Calculated properties

Crystal  Space group  Method  Net moment [μB/atom]
Ti2CuZn6  #65  r2SCAN meta-GGA  0.00